Calculated properties

MgPtPd2 (space group P4/mmm) by PET-OMAD-S (machine-learned potential) (remark: without LO-TO splitting) => ω_max(Γ) 269 cm^-1
TiTa₂Nb₃ (space group P4/mmm, #123), uniaxial [110] strain of -3% by r²SCAN => wavenumber of the lowest-lying optical phonon at the Brillouin zone centre (negative if imaginary) 46.19 cm^-1
VP4 (space group C2/c), -1.6% biaxial strain in the (100) plane by MS1 => near-Fermi-level density of states (DOS, window half-width ≈ 0.2 eV) 0.440 states/eV per atom
BaTiAs2O8 (space group C2/m) by HSE => a 8.474 Å, unit cell dimension b 5.430 Å, length of lattice vector c 7.847 Å, volumetric mass density 4.268 g/cm^3, nearest-neighbor distance averaged over all atoms 1.783 Å, cell angle beta (conventional cell) 93.58 deg